Crystal	Symmetry	Functional	Calculated bandgap energy [eV]
BaYbI4	P2/m	hybrid DFT (HSE06)	2.8
triclinic KCoCrF6	P-1, no. 2	hybrid DFT (HSE06)	4.2
triclinic LiCaP3O9	P-1, no. 2	hybrid DFT (HSE06)	7.7
hexagonal ScZnGa	P63mc, no. 186	DFT (r2SCAN)	0.0